DFT results

the aqueous cleavage of the Si-Si bond of SiH3-SiH3 (a cluster model of silicon) by water (helped by F⁻), 3 further explicit waters, etchant at 1 mol/L, direct path with no adduct | ωB97M-V/C-PCM//B3LYP-D4 (remark: this method missed its lab check; no saddle was found, so a constrained structure stands in for it) | relative Gibbs free energy of transition state 1 at 25 °C (Si–O bond making, Si–Si bond breaking and H transfer, separated reactants = 0) 98.1 kJ/mol
the aqueous cleavage of the Ge-O bond of Ge(OH)3-OGeH3 (a cluster model of GeO2) by water, 3 further explicit waters, in pure water, associative path | ωB97M-V/SMD//B3LYP-D4 (remark: this method missed its lab check; in ωB97M-V/SMD it lies below a neighboring minimum, so is no barrier from that side) | ΔG‡(TS1) vs. separated reactants (Ge–O formation, 25 °C) 32.8 kJ/mol | G(TS2, 2 H transfers) − G(separated reactants) at 25 °C 65.3 kJ/mol | free energy of the third activated complex (H transfer) relative to the sum of the individual reactant free energies at 25 °C 60.0 kJ/mol
Ge–H bond cleavage by H2O in the Ge(SiH₃)₂F–H cluster model of SiGe in aqueous solution, pure water, 3 explicit water molecules added, via the associative pathway | LC-ωPBE-D3(BJ)/SMD//B3LYP-D4 (remark: this method missed its lab check; no saddle was found, so a constrained structure stands in for it) | ΔG‡(TS1) vs. separated reactants (Ge–O formation, 25 °C) 25.0 kJ/mol
Ge–Ge bond rupture on OH⁻ attack in aqueous medium (germanium represented by the cluster GeH₂F–GeH₃), 3 extra explicit H2O, [etchant] = 1 M, associative pathway | r2SCAN-D4/SMD//B3LYP-D4 (remark: this method missed its lab check; no saddle was found, so a constrained structure stands in for it; in ωB97M-V/SMD it lies below a neighboring minimum, so is no barrier from that side) | ΔG‡(TS1) vs. separated reactants (Ge–O formation, 25 °C) 29.0 kJ/mol
H₂PO₄⁻-induced splitting of Si(OSiH₃)F₂-OSiH₃ (SiO₂ model cluster) at its Si–O bond under aqueous conditions, 3 extra explicit H2O, [etchant] = 1 M, associative pathway | ωB97M-V/C-PCM//B3LYP-D4 (remark: this method missed its lab check; in ωB97M-V/SMD it lies below a neighboring minimum, so is no barrier from that side) | ΔG‡(TS1) vs. separated reactants (Si–O formation, 25 °C) 22.0 kJ/mol | free energy of the third activated complex (H transfer) relative to the sum of the individual reactant free energies at 25 °C 34.3 kJ/mol | relative Gibbs energy of TS4 (hydrogen transfer, 25 °C, separated reactants taken as zero) 29.2 kJ/mol
Si–O bond hydrolysis of the low-k SiCOH model cluster Si(CH₃)₂(OH)-OSiH₃ in liquid water, pure water, 3 explicit water molecules added, via the associative pathway | ωB97M-V/SMD//B3LYP-D4 (remark: this method missed its lab check; in ωB97M-V/SMD it lies below a neighboring minimum, so is no barrier from that side) | Gibbs free energy of the first transition state (Si-O bond formation and 2 H transfers) relative to the separated reactants at 25 °C 119.3 kJ/mol | Gibbs free energy of TS2 (Si–O bond cleavage with 2 H transfers) relative to the separated reactants at 25 °C 127.9 kJ/mol
wet-etch step in which HF in water breaks the Sn-O bond of the SnO₂ cluster model Sn(OH)₃-OSn(OH)₃, no further explicit waters, etchant at 1 mol/L, a path on which the metal first binds the new group | ωB97M-V/SMD//B3LYP-D4 (remark: this method missed its lab check; in ωB97M-V/SMD it lies below a neighboring minimum, so is no barrier from that side; includes the metal's uptake of water; the metal may hold too few waters; forms with a further bridge, which can be much lower, were left out) | activation free energy ΔG‡ from the isolated reactants to TS1 at 25 °C (H transfer with formation of the Sn-F bond) -2.3 kJ/mol
water attack on cluster-modeled SiGe (Ge(OH)₃-SiH₃) with Ge-Si bond rupture in aqueous solution, pure water, 3 explicit water molecules added, via the associative pathway | ωB97M-V/SMD//B3LYP-D4 (remark: this method missed its lab check; in ωB97M-V/SMD it lies below a neighboring minimum, so is no barrier from that side) | Gibbs free energy of the first transition state (Ge-O bond formation and 2 H transfers) relative to the separated reactants at 25 °C 83.7 kJ/mol | relative free energy of TS3 (2 H transfers, 25 °C, isolated reactants = 0) 165.6 kJ/mol
the aqueous cleavage of the Ge-Si bond of Ge(OSiH3)2(SiH3)-SiH3 (a cluster model of SiGe under its native oxide) by F⁻, 3 further explicit waters, etchant at 1 mol/L, associative path | r2SCAN-D4/SMD//B3LYP-D4 (remark: this method missed its lab check; no saddle was found, so a constrained structure stands in for it) | ΔG‡(TS1) vs. separated reactants (Ge–F formation, 25 °C) 41.9 kJ/mol
the aqueous cleavage of the Si-O bond of Si(OH)3-OSi(OH)F2 (a cluster model of SiO2) by water (helped by H3PO4), 3 further explicit waters, etchant at 1 mol/L, associative path | LC-ωPBE-D3(BJ)/SMD//B3LYP-D4 (remark: this method missed its lab check; in ωB97M-V/SMD it lies below a neighboring minimum, so is no barrier from that side) | ΔG‡(TS1) vs. separated reactants (Si–O formation, 25 °C) 40.8 kJ/mol | relative free energy of the second transition structure (H transfer) at 25 °C, with the sum of the isolated reactants set to zero 67.4 kJ/mol | Gibbs energy of the third activated complex (breaking of the Si-O bond and transfer of H) minus that of the separated reactants at 25 °C 63.5 kJ/mol
the aqueous cleavage of the Hf-O bond of Hf(OH)3-OHf(OH)3 (a cluster model of HfO2) by HF2⁻, 1 further explicit water, etchant at 1 mol/L, a path on which the metal first binds the new group | ωB97M-V/SMD//B3LYP-D4 (remark: this method missed its lab check; in ωB97M-V/SMD it lies below a neighboring minimum, so is no barrier from that side; includes the metal's uptake of water; the metal may hold too few waters; with so few waters the separated reactants lie too high, so the etchant seems too reactive; forms with a further bridge, which can be much lower, were left out) | ΔG‡(TS1) vs. separated reactants (Hf–F formation, 25 °C) -10.2 kJ/mol
Ge-N scission by HF₂⁻ at an oxidized Ge nitride surface (aqueous, cluster model Ge(OH)₃-NHGe(OH)₃), 3 extra explicit H2O, [etchant] = 1 M, associative pathway | PBE0-D3(BJ)/SMD//B3LYP-D4 (remark: this method missed its lab check; in ωB97M-V/SMD it lies below a neighboring minimum, so is no barrier from that side) | ΔG‡(TS1) vs. separated reactants (Ge–F formation, 25 °C) 21.5 kJ/mol
wet-etch step in which H₂SO₄ in water breaks the Al-O bond of the Al₂O₃ cluster model Al(OH)₂(H₂O)-OAl(OH)₂(H₂O), with 3 extra waters treated explicitly, 1 mol L⁻¹ preassembled etchant, metal first coordinates the incoming group | r2SCAN-D4/SMD//B3LYP-D4 (remark: this method missed its lab check; in ωB97M-V/SMD it lies below a neighboring minimum, so is no barrier from that side; includes the metal's uptake of water; the metal may hold too few waters; forms with a further bridge, which can be much lower, were left out) | ΔG‡(TS1) vs. separated reactants (Al–O formation, 25 °C) -46.9 kJ/mol
the aqueous cleavage of the Sb-O bond of Sb(OH)2-OSb(OH)2 (a cluster model of the native oxide of a III-V compound of Sb) by HCl, 3 further explicit waters, etchant at 1 mol/L, its parts already together, associative path | PBE0-D3(BJ)/SMD//B3LYP-D4 (remark: this method missed its lab check; in ωB97M-V/SMD it lies below a neighboring minimum, so is no barrier from that side) | activation free energy ΔG‡ from the isolated reactants to TS1 at 25 °C (H transfer with formation of the Sb-Cl bond) 0.2 kJ/mol
hydrolytic Si–N scission by the acid H₃O⁺(aq) in a Si(NHSiH₃)₂(NH₂)-NHSiH₃ cluster representing silicon nitride, 3 extra explicit H2O, [etchant] = 1 M, associative pathway | PBE0-D3(BJ)/SMD//B3LYP-D4 (remark: this method missed its lab check; no saddle was found, so a constrained structure stands in for it) | ΔG‡(TS1) vs. separated reactants (Si–O formation, 25 °C) 17.4 kJ/mol
acid hydrolysis of the Ge–O bond in Ge(OH)₃-OSi(OH)₃ (a cluster model of SiGe oxide) with aqueous H₃O⁺, 3 extra explicit H2O, [etchant] = 1 M, associative pathway | PBE0-D3(BJ)/SMD//B3LYP-D4 (remark: this method missed its lab check; in ωB97M-V/SMD it lies below a neighboring minimum, so is no barrier from that side; probably too high, as the hydronium must stay beside the bond) | ΔG‡(TS1) vs. separated reactants (Ge–O formation, 25 °C) 42.6 kJ/mol | relative free energy of the second transition structure (H transfer) at 25 °C, with the sum of the isolated reactants set to zero 61.5 kJ/mol | Gibbs energy of the third activated complex (breaking of the Ge-O bond and transfer of H) minus that of the separated reactants at 25 °C 60.6 kJ/mol
the aqueous oxidation of the Si-Si bond of Si(OH)2-Si on an edge of a ten-atom cage cut from silicon and capped with H, as on a (100) face (a cluster model of silicon) by H2O2, 3 further explicit waters, etchant at 1 mol/L, multistep oxidation | PBE0-D3(BJ)/SMD//B3LYP-D4 (remark: this method missed its lab check; in ωB97M-V/SMD it lies below a neighboring minimum, so is no barrier from that side) | activation free energy ΔG‡ from the isolated reactants to TS1 at 25 °C (H transfer with formation of the Si-O bond) 64.2 kJ/mol
aqueous silicon–hydrogen bond oxidation in the Si(GeH₃)₃–H cluster model of SiGe with H₂O₂ as the oxidant, 3 additional explicit water molecules, 1 M etchant, stepwise oxidation | LC-ωPBE-D3(BJ)/SMD//B3LYP-D4 (remark: this method missed its lab check; in ωB97M-V/SMD it lies below a neighboring minimum, so is no barrier from that side) | Gibbs free energy of the first transition state (Si-O bond formation and 2 H transfers) relative to the separated reactants at 25 °C 107.8 kJ/mol
OH⁻-induced splitting of the Si–N bond of the water-solvated silicon nitride cluster SiF₃-N(SiH₃)₂, 3 extra explicit H2O, [etchant] = 1 M, associative pathway | LC-ωPBE-D3(BJ)/SMD//B3LYP-D4 (remark: this method missed its lab check; no saddle was found, so a constrained structure stands in for it; in ωB97M-V/SMD it lies below a neighboring minimum, so is no barrier from that side) | activation free energy ΔG‡ from the isolated reactants to TS1 at 25 °C (H transfer with formation of the Si-O bond) 36.1 kJ/mol
aqueous-phase oxidation of SiH₃-GeH₃ (a model cluster for SiGe) with H₂O₂ at the Si-Ge bond, 3 additional explicit water molecules, 1 M etchant, stepwise oxidation | PBE0-D3(BJ)/SMD//B3LYP-D4 (remark: this method missed its lab check; in ωB97M-V/SMD it lies below a neighboring minimum, so is no barrier from that side) | Gibbs free energy of the first transition state (Si-O bond formation and 2 H transfers) relative to the separated reactants at 25 °C 93.0 kJ/mol
aqueous-phase H₂O₂ oxidation of the Si(OH)₃-SiH₃ cluster model of Si at its Si-Si bond, 4 additional explicit water molecules, 1 M etchant, stepwise oxidation | ωB97M-V/C-PCM//B3LYP-D4 (remark: this method missed its lab check; in ωB97M-V/SMD it lies below a neighboring minimum, so is no barrier from that side) | activation free energy ΔG‡ from the isolated reactants to TS1 at 25 °C (H transfer with formation of the Si-O bond) 72.1 kJ/mol
aqueous cleavage of the Ge-Ge bond of GeH2(GeH3)-GeH3 (a cluster model of germanium) by water (helped by ethylenediamine), extra explicit H2O: 3, etchant: 1 mol/L, pathway: direct, no adduct | r2SCAN-D4/SMD//B3LYP-D4 (remark: this method missed its lab check; no saddle was found, so a constrained structure stands in for it) | Gibbs energy of the first transition state relative to the separated reactants (Ge-O forms, Ge-Ge breaks and 2 H transfers, 25 °C) 119.8 kJ/mol
aqueous cleavage of the Ge-Ge bond of Ge(OGeH3)3-GeH3 (a cluster model of germanium under its native oxide) by water, pure water, 3 explicit water molecules added, via the associative pathway | LC-ωPBE-D3(BJ)/SMD//B3LYP-D4 (remark: this method missed its lab check; in ωB97M-V/SMD it lies below a neighboring minimum, so is no barrier from that side) | Gibbs free energy of the first transition state (Ge-O bond formation and 2 H transfers) relative to the separated reactants at 25 °C 88.1 kJ/mol
aqueous-phase oxidation of GeH₂(SiH₃)-SiH₃ (a model cluster for SiGe) with H₂O₂ at the Ge-Si bond, 3 additional explicit water molecules, 1 M etchant, stepwise oxidation | PBE0-D3(BJ)/SMD//B3LYP-D4 (remark: this method missed its lab check; in ωB97M-V/SMD it lies below a neighboring minimum, so is no barrier from that side) | Gibbs free energy of the first transition state (Si-O bond formation and 2 H transfers) relative to the separated reactants at 25 °C 91.6 kJ/mol